Calculated properties

| compound | case | method | remark | result |
|---|---|---|---|---|
| gaseous Ga(MeCp)Me⁻ | singlet, rearranged, anion of: methyl(methylcyclopentadienyl)gallium | ωB97X-D3(BJ) | - | d_min(Ga–C) 2.111 angstrom |
| hydroxylated m-HfO2(001) (7.6 bridging OH nm⁻²) | reaction O-H* + Sn(NMe2)4 → O-Sn(NMe2)3* + HNMe2 (first ligand exchange), 1.06 nm² cell | HSE06-D3(BJ)//r2SCAN+rVV10 | r2SCAN+rVV10 missed its lab check on barriers; a barrierless path may exist | ΔE‡_overall, largest rise from any state to a subsequent one, desorption step included 0.58 eV |
| a-InGaZnO (In:Ga:Zn = 3:1:1) | O atom (bonded to 2 In and 2 Zn; 3.47 Å from the defect) at an O vacancy holding one H (charge +1; as H on metal; the missing O was bonded to 2 In and 1 Zn; nearest metals In at 1.9 Å, In at 2.2 Å, Zn at 3.0 Å, Ga at 3.2 Å and In at 3.7 Å) | LAK on r2SCAN geometries | such values missed their lab check; a learned potential made the glass; includes a lasting rearrangement of the glass | C_Q(¹⁷O) 2.32 MHz |
| (101)-oriented α-cristobalite SiO2 with a single-silanol surface concentration of 4.9 × 10¹⁴ cm⁻² | adsorbed product of the step O-Hf(C5H5)(NMe2)2* + H2O → O-Hf(C5H5)(NMe2)(OH)* + HNMe2 (earlier: HfCp(NMe2)3 binds at O-H and loses NMe2 as HNMe2), coverage 0.61 per nm² | r2SCAN on r2SCAN+rVV10 geometries | the product may have lower forms | adsorbate-induced vacuum level shift relative to the adsorbate-free surface -0.55 eV |
| pseudomorphic Cu overlayer on W(110) | - | r2SCAN+rVV10 | this method missed its lab check on wetting | differential formation energy per atom of monolayer 1, unstrained bulk metal reference (wetting if negative) -0.25 eV; film growth energy per atom for monolayer 2, referenced to the relaxed bulk metal 0.09 eV; film growth energy per atom for monolayer 3, referenced to the relaxed bulk metal 0.22 eV; Δγ for the first monolayer, bulk-metal reference -0.58 J m⁻²; average energy per atom to desorb the whole first monolayer as free atoms 4.39 eV; energy per atom to bury the first monolayer beneath the top substrate layer 1.42 eV |
| Ta(CH2)(CH3)* on Al-terminated Al3Ta(110) | - | RPBE//rev-vdW-DF2 | the same calculation in rev-vdW-DF2 missed its lab check | reaction energy of formation from solid tantalum, gaseous CH4 and gaseous H2 2.63 eV |
| one Co atom adsorbed on 4% biaxially tensile-strained free-standing monolayer h-BN with a single B vacancy | where it lands, in a periodic sheet of 71 atoms | r2SCAN+rVV10 | - | highest occupied eigenvalue aligned to the electrostatic vacuum potential on the atom's side -5.96 eV; bottom empty electronic level, measured from the vacuum level on the side where the atom sits -4.10 eV |
| Nb(110) with 0.8 F/nm² on the terrace | etch step *NbF2 + *F → NbF3(g) (the Nb is an adatom, and takes F from the terrace), 1.23 nm² cell | RPBE//r2SCAN+rVV10 | not checked against measurements; the open-shell product is less sure | net reaction energy after product desorption 2.91 eV; product desorption energy 2.51 eV |
| Si-doped t-Hf0.5Zr0.5O2 (P42/nmc, 6.25% Si on cation sites) | stress-free, one quasi-random Hf15Zr15Si2O64 cell | HSE06 | not checked against measurements; the tetragonal cell is distorted, and is tetragonal only on average | calculated energy band gap (counting any defect levels) 5.9 eV |
| elemental silicon-I | B–Ga complex (B_Si–Ga_Si), in its lowest form at each charge | DD-r2SCAN | the spin is unsure | V_rel (q = 0) -7.8 Å3; strain derivative of the formation energy in charge state 0 under tensile biaxial strain in the (001) plane 61 meV/%; rate of change of the formation energy with uniaxial-stress tensile strain along [110], q = 0, lowest value over orientations 8 meV/%; rate of change of the formation energy with uniaxial-stress tensile strain along [110], q = 0, highest value over orientations 49 meV/% |
| silver at a Σ = 17 (410)[001] symmetrical tilt boundary in an fcc copper bicrystal | one solute atom per 0.79 nm² | RPBE | the same calculation in r2SCAN missed its lab check | solute segregation energy to the lowest-energy site from a substitutional site in bulk Cu (negative if bound) -0.73 eV |
| reaction chain-C6* → CCCC* + C2* on Ru/Si-terminated CsCl-type RuSi(110) | chain-C6: a chain of bare carbon atoms | RPBE//rev-vdW-DF2 | the surface itself rearranges; a much lower path may exist | reaction barrier measured from the adsorbed reactant 2.16 eV |
| thermal ALD of Ir on Ir(111) from Ir(acac)3, then SiH4 | doses: 10 Pa for 2 s then 100 Pa for 10 s, with 5 s purges, acac: acetylacetonate | a mean-field microkinetic model on r2SCAN+rVV10//rev-vdW-DF2 (worse than guessing on published processes) | this model missed its lab check; the model has no sink for the precursor's carbon, so any that stays limits growth; no growth of Ir, with solid Si favoured; that may be false, as this functional puts deposition too far uphill | net GPC (Ir, 100 °C) 0.00 atoms/nm²; net GPC (Ir, 200 °C) 0.00 atoms/nm²; net GPC (Ir, 300 °C) 0.00 atoms/nm²; net GPC (Ir, 400 °C) 0.00 atoms/nm² |
| pristine GaAs(110) | Ga atom (in C2H6Ga; bonded to 2 C, and to As of the surface) of reacted GaMe3 (split into C2H6Ga (on As) and CH3 (on Ga)), coverage 0.74 per nm² | HSE06 ΔSCF on r2SCAN+rVV10 geometries | not checked against measurements; other products may be lower | Ga 2p3/2 core-level shift (CLS) from gallium coordinated to 3 C in an isolated GaMe3 molecule -0.74 eV |
| surface reaction Si2H6(ads) + Cl(ads) → SiH3SiH2(ads) + HCl(ads) on Rh(111) bearing 4.0 preadsorbed Cl per nm² | 1.01 nm² cell | harmonic transition-state theory on r2SCAN+rVV10//rev-vdW-DF2 | the same calculation in rev-vdW-DF2 missed its lab check on clean surfaces' barriers; it may split as it lands; the path may rise further; only an estimate, as no saddle converged; the slab's lower magnetic state isn't used; further bonds break past the saddle | base-10 logarithm of the per-site forward rate constant in s⁻¹ at 200 °C and unit coverages 12.3; base-10 logarithm of the per-site forward rate constant in s⁻¹ at 300 °C and unit coverages 12.2; base-10 logarithm of the per-site forward rate constant in s⁻¹ at 400 °C and unit coverages 12.2 |
| the gas-phase dissociative ionization e⁻ + HONO → NO2 + H⁺ + 2 e⁻ | parent molecule: nitrous acid | ωB97M-V//ωB97X-D3(BJ) | - | minimum energy thermochemically required for the reaction at 0 K 16.80 eV |